Crystal; Case; Functional; Remark; net number of Rh atoms deposited per unit area per cycle at 100 °C [atoms/nm²]; net number of Rh atoms deposited per unit area per cycle at 200 °C [atoms/nm²]; net number of Rh atoms deposited per unit area per cycle at 300 °C [atoms/nm²]
Rh-on-Rh(211) thermal ALD with the Rh(C₂H₄)₂(acac) half-cycle followed by the Si₂H₆ half-cycle; doses: 10 Pa for 2 s then 100 Pa for 10 s, with 5 s purges, acac: acetylacetonate; a mean-field microkinetic model on rev-vdW-DF2 (worse than guessing on published processes); "this model missed its lab check; every site acts as a step edge in the model; the model has no sink for the precursor's carbon, so any that stays limits growth; saturation is unsure, as dense layers rebuild the surface; no growth of Rh, with solid RhSi favoured; that may be false, as this functional puts deposition too far uphill"; 0.00; 0.00; 0.00